Computed values

Formula  Symmetry  Method  Result
nickel(II) niobate  C2/m  r2SCAN+U  dNN(Nb–O) 1.89 Å; dNN(Ni–O) 2.03 Å
NbNa2PN4  I-4  r2SCAN  dNN(P–N) 1.64 Å; dNN(Nb–N) 1.93 Å; dNN(Na–N) 2.47 Å
IrNi4Ca2Sb3  P-4m2  r2SCAN  dNN(Ni–Ir) 2.49 Å; dNN(Ni–Sb) 2.49 Å; dNN(Ca–Ni) 3.23 Å
BiY6Sb2As3  C2/m  r2SCAN+rVV10  dNN(Y–As) 2.91 Å; dNN(Y–Sb) 3.07 Å; dNN(Y–Bi) 3.10 Å
Rh2Fe  Cm  r2SCAN  dNN(Fe–Rh) 2.56 Å; distance between nearest rhodium atoms 2.63 Å
KN2  C2/m  r2SCAN  distance between nearest nitrogen atoms 1.17 Å; dNN(K–N) 2.73 Å
Tl3BBr6  Cmc21  r2SCAN+rVV10  dNN(B–Br) 2.01 Å; dNN(Tl–Br) 2.98 Å
MoWVTi  F-43m  r2SCAN  dNN(Ti–Mo) 2.71 Å; dNN(V–W) 2.71 Å